Simulation summary

## alpha-Al₂O₃, substitutional Mo on the Al site (MoAl), charge +2, spin 1/2, about C1 symmetry, nucleus: O with 3 Al at 1.89 to 2.05 Å and 1 Mo at 1.93 Å, 1.93 Å from the atom with the most spin
HSE06 results
net p-electron spin within the atom's projector augmented-wave sphere: 0.039 electrons